First-principles data

DD-PBE0 on HSE06 geometries gives the hydrogen–lithium complex (H_{i}–Li_{Al}) in wurtzite AlN (charge +1, spin 1, about Cs symmetry, nucleus: Al with 4 N at 1.86 to 1.94 Å and 1 Li at 2.54 Å, 1.94 Å from the atom with the most spin, mean of 2 alike) (remark: the ground state is unsure; the isotropic part lacks core polarization) an isotropic hyperfine parameter a for ²⁷Al of -11.9 MHz and a b(²⁷Al) = (A_∥ − A_iso)/2 of 0.96 MHz.